Calculated properties

## Hf(NEt2)4 adsorbed on amorphous SiO2 with 4.1 F per nm², coverage 0.69 per nm², intact
RPBE-D3//r2SCAN+rVV10 results
remark: not checked against measurements; one small patch, and a learned potential made the glass; the surface is metastable, as it has a lower form
electronic adsorption energy ΔE_ads, exothermic negative: -1.05 eV